Simulation summary

With LAK with a full core hole on r2SCAN geometries, we obtain for an O atom (neighbours Ga at 1.84 Å (which has 4 O), Ga at 1.88 Å (4 O), Ga at 1.98 Å (5 O), In at 2.53 Å (6 O); 2.4 Å from the defect) at an O vacancy (charge +2; the missing O was bonded to 1 In, 2 Ga and 1 Zn; nearest metals In at 2.1 Å, Zn at 2.3 Å, Ga at 2.4 Å, Ga at 2.4 Å and In at 2.8 Å) in amorphous oxide with a metal composition of In:Ga:Zn = 1:3:2 (broadening width 1 eV, energies corrected to reproduce the experimental peak in ZnO) (remark: such values missed their lab check; a learned potential made the glass) a X-ray absorption onset E$_{onset}$ at the O K edge (0.25 Mb criterion) of 533.11 eV, an O K-edge XAS intensity-weighted average energy (IWAE, 528–548 eV) of 538.99 eV, an O K-edge NEXAFS peak position (1st of 3) of 535.0 eV, a hν at the 2nd of 3 O K-edge absorption maxima of 538.1 eV and a photon energy at the 3rd of 3 O K-edge absorption maxima of 542.7 eV.
With HSE06 on r2SCAN geometries, we obtain for an O atom (bonded to 3 In and 1 Zn; 2.58 Å from the defect) at an O vacancy (charge 0; the missing O was bonded to 1 In, 1 Ga and 2 Zn; nearest metals Ga at 1.7 Å, Zn at 2.0 Å, In at 2.4 Å, Zn at 2.5 Å and Ga at 3.2 Å) in amorphous In-Ga-Zn oxide (In:Ga:Zn = 3:2:1) (remark: such values missed their lab check; a learned potential made the glass) an oxygen-17 quadrupolar coupling C_Q of -2.96 MHz.
Calculations on the surface reaction SiHCl$_3$(a) → SiHCl$_2$(a) + Cl(a) on the Si termination of NbSi$_2$(10-12) in the presence of 13.7 preadsorbed Si atoms per nm² (in-plane cell area 1.53 nm²) with rev-vdW-DF2 (remark: the layer has a lower arrangement that the search missed) yield a Cl-Si separation at the saddle point for the dissociating bond of 2.39 Å, an imaginary frequency of the transition state (magnitude, rigid slab) of 168 cm^-1, a net adsorbate charge at the transition state from Bader analysis of -0.29 e and a ΔE$_{ZPE}$‡ for the forward reaction of -0.04 eV.
With hybrid DFT (HSE06), we obtain for a Si vacancy near the SiO$_2$/SiC (4H) interface on the polar faces, structure model 3 (3.2 Å inside 4H-SiC from interface 1, where its Si face (0001) meets SiO$_2$, site bonded to 4 C) (remark: one site in one model; the defect moves or rebonds away from this site; a broken-symmetry spin state; this method missed its lab check) an effective correlation energy U for defect charge q = +1 of 0.67 eV, an effective correlation energy U for defect charge q = 0 of 0.05 eV and an effective correlation energy U for defect charge q = -1 of 0.12 eV.
With PBE0-D3(BJ)/SMD//B3LYP-D4 with no outer waters, we obtain for the aqueous conversion of [Y(C6H6O7)(H2O)5]⁺ (square antiprismatic, singlet, ligand bound by 1 alcohol OH and 2 carboxyl O, protonated at carboxyl O and coordinated alcohol O) to [Y(C6H6O7)(H2O)6]⁺ (square antiprismatic, singlet, ligand bound by 2 carboxyl O, protonated at alcohol O and carboxyl O) (balanced by liquid water; ligand, in any protonation state: citrate) (remark: not checked against measurements) a Gibbs energy change under standard-state conditions at 25 °C of 9.0 kJ/mol.
Calculations on the scission of the Si-N bond of Si(NHSiH$_3$)$_2$(NH$_2$)-NHSiH$_3$ (a Si3N4 model cluster) by H$_2$F$_3$⁻ in aqueous solution (3 extra explicit H2O, [etchant] = 1 M, associative pathway) with LC-ωPBE-D3(BJ)/SMD//B3LYP-D4 (remark: this method missed its lab check; the change with temperature is unreliable; probably overstates the barrier, as another protonated group would leave first; ωB97M-V's Si-N barriers are far below those from measured etch rates) yield a decadic logarithm of the Eyring–Polanyi rate per bond in s⁻¹ at 80 °C with etchant at 1 mol dm⁻³ of 6.8.
Calculations on the reaction Si-H* + Zr(NMe2)4 → Si-NMe2* + ZrH(NMe2)3 (ligand's swap with surface hydrogen) on Si(100)-(2×1), with one H on each dimer atom (1.18 nm² cell) with HSE06-D3(BJ)//r2SCAN+rVV10 with a ωB97M-V cluster correction (remark: not checked against measurements) yield a barrier height ΔE‡ referenced to the adsorbed reactant state of 0.66 eV, a barrier height measured from the separated reactants of -0.11 eV, a reverse activation energy relative to the adsorbed products of 0.78 eV and an overall ΔE‡ including the desorption step (greatest rise from any state to any that follows it) of 1.20 eV.
With DFT (r2SCAN), we obtain for the 12 O atoms (those within 4 Å of the defect) at an O vacancy (charge +2; the missing O was bonded to 1 In and 2 Ga; nearest metals Ga at 2.0 Å, In at 2.1 Å, In at 2.8 Å, Ga at 3.0 Å and Ga at 3.1 Å) in InGaZnO$_4$ (amorphous, quench rate = 270 K/ps) (remark: not checked against measurements; a learned potential made the glass; without the cell's charged background, about 0.2 eV higher per unit of positive charge) a site-averaged initial-state O 1s CLBE shift relative to the same sites without the defect of 0.22 eV.
Calculations on the band of the bend of OH bonded to three Mo (the lower in wavenumber of 2 such; one mode per cell) at the reacting site before the step OH* → O* + H* (earlier: OH is adsorbed alone) on Mo(110) with no preadsorbed species (in-plane cell area of 1.1 nm²) with r2SCAN+rVV10 (remark: such values missed their lab check in r2SCAN+rVV10) yield a harmonic wavenumber of 553 cm^-1 and a harmonic wavenumber after deuteration (H → D) of 430 cm^-1.
With transition-state theory on r2SCAN+rVV10 with PBEsol's prefactor, we obtain for a lone iridium adatom at a B step on Ir(111) whose edge has nickel in every second site (remark: this method missed its lab check on barriers; the adatom is metastable, as it's lower once it enters or rearranges the surface; the slab's magnetism may be an artefact; the added element's arrangement is assumed; the prefactor is assumed, and may be tenfold off) a rate constant k(25 °C) per path for descent of the step by the exchange mechanism of 7200 s⁻¹, a rate constant k(100 °C) per path for descent of the step by the exchange mechanism of 380000 s⁻¹, a rate constant k(250 °C) per path for descent of the step by the exchange mechanism of 3.5e+07 s⁻¹ and a rate constant k(400 °C) per path for descent of the step by the exchange mechanism of 4.2e+08 s⁻¹.
With LAK on r2SCAN geometries, we obtain for an O atom (bonded to 3 Ga; 3.55 Å from the defect) at an O vacancy (charge 0; the missing O was bonded to 2 In and 2 Ga; nearest metals Ga at 1.5 Å, In at 1.8 Å, In at 2.2 Å, Ga at 2.5 Å and Ga at 3.7 Å) in non-crystalline In-Ga oxide of metal composition In:Ga = 1:2 (remark: such values missed their lab check; a learned potential made the glass) an oxygen-17 quadrupolar coupling C_Q of 5.63 MHz.
Calculations on NiAl3 (space group Pnma) (cementite-type structure, axes c < a < b, in shear on (110) along [001], other stresses relaxed) with DFT (r2SCAN) yield a d(Al–Al) (most elongated Al–Al bond, shear strain γ = 12.2%) of 3.051 Å and a d(Al–Al) (most elongated Al–Al bond, shear strain γ = 13.1%) of 3.132 Å.
Calculations on an O atom (neighbours Zn at 1.92 Å (which has 3 O), Zn at 1.96 Å (4 O), Zn at 2.03 Å (3 O), In at 2.35 Å (5 O); 2.66 Å from the defect) at an O vacancy (charge 0; the missing O was bonded to 1 Ga and 3 Zn; nearest metals Zn at 1.4 Å, Ga at 1.6 Å, Zn at 2.4 Å, Zn at 2.6 Å and Zn at 3.3 Å) in amorphous oxide with a metal composition of In:Ga:Zn = 1:3:6 with r2SCAN with a full core hole (remark: such values missed their lab check; a learned potential made the glass; includes a lasting rearrangement of the glass) yield an E$_{onset}$(with defect) − E$_{onset}$(without defect) for the same atom's O K-edge absorption of -0.29 eV and an O K-edge absorption centroid shift relative to the same atom without the defect of -0.10 eV.
Calculations on the gas-phase protolysis NiCl2 + (CH3)2NNH2 → Ni(CH3N(CH3)NH)Cl + HCl with ωB97X-D3(BJ) yield a H–Cl internuclear separation for the new bond in the second-listed product of 1.28 Å and a BO_Mayer(H–Cl) of the new bond in product 2 of 0.99.
Calculations on B diffusion toward the bulk at the Si-terminated ZrSi$_2$(021) surface (axes labelled so that c < a < b, coverage 1.6 nm⁻² B, lowest-energy site on the surface to lowest-energy site ≤ 2.58 Å below it) with r2SCAN+rVV10 on rescaled rev-vdW-DF2 geometries (remark: not checked against measurements; the saddle leads to a state with a displaced host atom) yield a zero-point-exclusive overall barrier height of 1.44 eV.
With r2SCAN+rVV10, we obtain for CH$_4$ adsorbed on As-S dimer-terminated GaAs(100)-(2×2) (undissociated, 0.78 molecules/nm²) a deformation energy of the surface of 0.00 eV, an adsorbate preparation energy of 0.00 eV, an E$_{int}$ between the deformed adsorbate and surface of -0.20 eV, a nonlocal dispersion contribution to the adsorption energy of -0.13 eV, a zero-point energy change upon adsorption (ΔZPE) of 0.02 eV and a highest-frequency harmonic mode of the adsorbate of 3148 cm^-1.
Calculations on randomly placed Co atoms on Cu sites in Cu (space group Fm-3m) (2.9 per 100 lattice sites, begun with parallel moments) with r2SCAN on PBEsol geometries (remark: a cell was relaxed with other moments than it ended with; this functional tends to overestimate metals' moments) yield an average local moment magnitude of 0.05 μB and a highest absolute value of the atom-resolved magnetic moments m$_i$ of 1.84 μB.
Calculations on the reaction of SiH(OH)$_2$-SiH$_3$ (a silicon cluster model) with H$_3$O⁺ in water that hydrolyzes the Si–Si bond (3 extra explicit H2O, [etchant] = 1 M, direct route, no adduct) with ωB97M-V/C-PCM//B3LYP-D4 (remark: this method missed its lab check; probably too high, as the hydronium must stay beside the bond) yield an activation free energy at 25 °C (largest rise from the reactants or any earlier minimum) of 160.1 kJ/mol and a decadic logarithm of the Eyring–Polanyi rate per bond in s⁻¹ at 25 °C with etchant at 1 mol dm⁻³ of -15.3.
With HSE06 on r2SCAN geometries, we obtain for a Zn atom (bonded to 4 O at 1.85 to 2.06 Å) in non-crystalline Ga-Zn oxide of metal composition Ga:Zn = 2:1 (quenched structure 3, no defects) (remark: such values missed their lab check; a learned potential made the glass) a ⁶⁷Zn quadrupole coupling constant (C_Q) of -32.9 MHz.
With HSE06 on r2SCAN geometries, we obtain for a Zn atom (bonded to 4 O at 1.93 to 2.04 Å) (the higher in coupling of 2 such) in non-crystalline In-Zn oxide of metal composition In:Zn = 1:5 (quenched structure 6, no defects) (remark: such values missed their lab check; a learned potential made the glass) a ⁶⁷Zn quadrupole coupling constant (C_Q) of 21.5 MHz.
With optB88-vdW//rev-vdW-DF2, we obtain for the reaction Rh(EtCp)(chd)* + H* → Rh(chd)* + EtCpH* on Rh(211) precovered with 11.2 H per nm² (1.78 nm² cell, EtCpH: 1-ethylcyclopentadiene, chd: 1,3-cyclohexadiene) (remark: the same calculation in rev-vdW-DF2 missed its lab check on clean surfaces' barriers; the clean surface's value is doubtful; an earlier saddle may be higher; it binds differently on the clean surface; the clean surface's cell may differ in width) a ΔE$_{TS}$ relative to the clean surface (gas-phase reference for both) of -1.14 eV.
With ωB97M-V//ωB97X-D3(BJ), we obtain for the gas-phase abstraction by OH from Sc(N(CH$_3$)$_2$)3, giving Sc(CH$_3$NCH$_2$)(N(CH$_3$)$_2$)2 + H$_2$O an Eckart transmission coefficient for the highest-energy transition state at 100 °C of 1, an Eckart transmission coefficient for the highest-energy transition state at 200 °C of 1, an Eckart transmission coefficient for the highest-energy transition state at 300 °C of 1 and an Eckart transmission coefficient for the highest-energy transition state at 400 °C of 1.
Calculations on an O atom (bonded to 2 Ga and 1 Zn; 3.31 Å from the defect) at interstitial H (charge -1; as a hydroxyl; nearest metals Zn at 2.4 Å, Zn at 2.5 Å, Ga at 2.6 Å, Ga at 2.8 Å and Zn at 3.0 Å) in non-crystalline Ga-Zn oxide of metal composition Ga:Zn = 1:1 with HSE06 on r2SCAN geometries (remark: such values missed their lab check; a learned potential made the glass; metals trap two of the electrons; includes a lasting rearrangement of the glass) yield an oxygen-17 quadrupolar coupling C_Q of 4.91 MHz.
Calculations on the gas-phase reaction RuCl4 → RuCl3 + Cl with a collision-limit estimate on CCSD(T)//PBE0-D3(BJ) with Lindemann falloff (remark: not checked against measurements; a ground state's spin is unsure; the program warned about an electronic state; the products need a change of spin) yield an upper-limit log10 k (k in s⁻¹) at 300 °C with 100 Pa of N$_2$ as bath gas of -5.9.